Crystal, Case, Theory, Remark, Average interatomic distance in the bonds that stretch [Å]
α-cristobalite SiO2(101) with 4.9 single silanols per nm², "band of the Se-H stretch of SeH bonded to Hf (one mode per cell) at the reacting site after the step O-HfCl3* + H2Se → O-HfCl2(SeH)* + HCl (earlier: HfCl4 binds at O-H and loses Cl as HCl), 1.6 nm² cell", PBEsol, the product may have lower forms, 1.484